formula	space group	system	theory	remark	result
Ga4SbN3	P63mc	-	PET-OMat-S (machine-learned potential)	-	VRH shear modulus G 24.78 GPa; E_VRH 68.30 GPa; c11 102.3 GPa; c12 87.71 GPa; c13 67.16 GPa; c33 215.4 GPa
RuAgCo2Al4	I4/mmm	-	BEEF-vdW	without LO-TO splitting	ω_max(Γ) 360 1/cm
SnGe2SiS8	P-4	on the lattice of SnGe2SiSe8	HSE06	-	absorption edge at α = 10 μm⁻¹ 3.625 eV; reflectivity R(λ = 589 nm) 17.67 %; real refractive index (589 nm) 2.450; k (589 nm) 0.000; real refractive index (193 nm) 2.327; k (193 nm) 1.831
Ca2Ni4AgSb3	P-4m2	-	PET-OMat-S (machine-learned potential)	-	mean atomic volume 19.4 Å³/atom